DFT (r2SCAN) gives Pd6Ge2As in P-62m a CIE L* of 81, a redness (a*) of -2, a color parameter b* of 6 and a chroma in the CIE L*a*b* colour space of 7.
DFT (r2SCAN) predicts that ordered Mg₁.₅Zn₀.₅Ga in Cmmm has an elastic stiffness constant C11 of 97.8 GPa, an elastic stiffness constant C12 of 23.4 GPa, an elastic stiffness constant C13 of 43.5 GPa, an elastic stiffness constant C22 of 98.0 GPa, an elastic stiffness constant C23 of 42.7 GPa and an elastic stiffness constant C33 of 91.2 GPa.
DFT (r2SCAN) gives Mg6Sb2PN in Fm-3m a 5s orbital population per Sb atom (occupied states) of 1.8, a DOS-weighted average of E − E_VBM over occupied Sb 5s states of -8.74 eV, a 5p orbital population per Sb atom (occupied states) of 4.9, a DOS-weighted average of E − E_VBM over occupied Sb 5p states of -1.82 eV, a 3p orbital population per P atom (occupied states) of 5.0 and a DOS-weighted average of E − E_VBM over occupied P 3p states of -2.86 eV.
DFT (r2SCAN) gives Cr₅Rh₆Pt in Immm a log-log slope of magnetic moment versus volume of 1.19 and a K of 200 GPa.
DFT (r2SCAN) gives ScZr3Pd4 in I4/mmm a bulk resistivity times mean free path along the axis where the product is largest of 13.8 ×10⁻¹⁶ Ω m².
DFT (r2SCAN) predicts that Li₆IrO₆ in R-3 has a 5d orbital population per Ir atom (occupied states) of 6.0, a DOS-weighted average of E − E_VBM over occupied Ir 5d states of -5.02 eV, a 2p orbital population per O atom (occupied states) of 5.1 and a DOS-weighted average of E − E_VBM over occupied O 2p states of -2.60 eV.
r2SCAN+rVV10 predicts that PtS₄F in P-1 has an E_coh (SOC) of 3.56 eV atom⁻¹.
r2SCAN+rVV10 gives C16H24Cl2N2O4 in P-1 a shear modulus of 9.6 GPa, a Young's modulus E of 24.5 GPa, a Poisson's ratio (μ) of 0.27, a D_calc of 1.57 g/cm3, a K of 16.8 GPa and a universal elastic anisotropy (AU) of 2.0.
DFT (r2SCAN) gives SrNiZn in C2/m an imaginary part of the dielectric constant due to interband transitions at 0.5 eV of 43, an imaginary part of the dielectric constant due to interband transitions at 0.75 eV of 35, an imaginary part of the dielectric constant due to interband transitions at 1 eV of 28, an imaginary part of the dielectric constant due to interband transitions at 1.25 eV of 23, an imaginary part of the dielectric constant due to interband transitions at 1.5 eV of 19 and an imaginary part of the dielectric constant due to interband transitions at 2 eV of 15.
r2SCAN+U predicts that NaCrF₆ in Pnma has an energy separation between the spin-up and spin-down valence band maxima of 1.11 eV and an E_CBM(opposite spin) − E_CBM of 0.90 eV.
r2SCAN+rVV10 gives K₃CeU₃Se₈ in R-3m a μ_0M_s of 0.22 T and a P(EF) of 100 %.
r2SCAN+U predicts that Ca₃Fe₂W₂O₁₂ in Pm has a formation enthalpy of -2.52 eV atom⁻¹.